{"formula": "aqueous species Ce(C₃H₆NO₃)(H₂O)₆²⁺", "case": "capped square antiprismatic, doublet, ligand bound by 1 alcohol OH, 1 amine N and 1 carboxyl O, protonated at coordinated alcohol O; ligand, in any protonation state: L-serinate", "xc": "B3LYP-D4/C-PCM with no outer waters", "bond length from Ce to the ligand's carboxyl O [Å]": 2.463, "bond length from Ce to the ligand's alcohol OH [Å]": 2.627, "bond length from Ce to the ligand's amine N [Å]": 2.664, "shortest bond length from Ce to water [Å]": 2.588, "longest bond length from Ce to water [Å]": 2.626}